First-principles data

r²SCAN+rVV10 run on Ba5Fe4S11 (Pmn21) finished: electron mass parallel to the c-axis = 3.7 m₀
DFT (r2SCAN) run on Au₈Mg₂Y (C2/m) finished: G = 27.7 GPa, Young's modulus = 76.9 GPa, Poisson's ratio = 0.39, mass per unit volume = 14.2 g/cm³, hydrostatic bulk modulus = 113 GPa, elastic anisotropy index Aᵁ = 0.70
DFT (r2SCAN) run on CuTi₂Si₂ (C2/m) finished: ε_2 at 3 eV excluding the intraband (Drude) term = 14, ε_2 at 5 eV excluding the intraband (Drude) term = 11
DFT (r2SCAN) run on PtNi₂CoN (P4/mmm) finished: minimum cobalt–nitrogen bond distance d_min = 1.86 Å, minimum nickel–nitrogen bond distance d_min = 1.91 Å, minimum nickel–platinum bond distance d_min = 2.67 Å
DFT (r2SCAN) run on Na2TiSi4O11·2H2O (P21/c) finished: mean Na Bader volume = 8.2 Å³, mean Ti Bader volume = 6.8 Å³, mean H Bader volume = 1.9 Å³, mean Si Bader volume = 2.8 Å³, mean O Bader volume = 16.7 Å³
DFT (r2SCAN) run on LaNiRhSi2 (P4/nmm) finished: g(E_F) = 0.35 per eV per atom
r²SCAN+rVV10 run on HoPbCsBr₆ (P312) finished: electron effective mass m* = 1.60 m₀
DFT (r2SCAN) run on MgSr₃SiN₄ (Pnna) finished: Si 3p orbital occupancy per atom = 1.1, band center ε_3p − E_VBM of occupied Si states = -3.41 eV, N 2p orbital occupancy per atom = 4.7, band center ε_2p − E_VBM of occupied N states = -1.82 eV
DFT (r2SCAN) run on CuRhNi₂ (Cm) finished: g(E_F) = 0.75 per eV per atom
DFT (r2SCAN) run on parakeldyshite (ZrNa₂Si₂O₇) (P-1) finished: ratio of bulk modulus to shear modulus = 1.54, longitudinal sound velocity = 5.70 km s⁻¹, speed of sound (transverse waves) = 3.37 km s⁻¹, average speed of sound = 3.73 km s⁻¹, θ_D = 480 K, κ_ph,min = 1.3 W m-1 K-1
r²SCAN+rVV10 shifted to the HSE06 gap run on Sn₃AmI₈ (P3m1) finished: static index of refraction (electronic only) = 2.45, high-frequency relative permittivity = 6.02, n at 589 nm = 2.57, zero-frequency electronic birefringence Δn(0) = 0.118, birefringence at 589 nm = 0.056, threshold energy for direct absorption of 1 per micrometer = 1.64 eV
DFT (r2SCAN) run on AlV₅C₂ (Immm) finished: unscreened plasma energy of the conduction electrons = 3.38 eV, minimum unscreened ħω_p over polarizations = 2.57 eV, ħω of the lowest plasmon = 21.95 eV, total solar absorptance of an opaque surface = 42 %, T_lum (film thickness 10 nm) = 20 %, width of the hyperbolic frequency range = 0.00 eV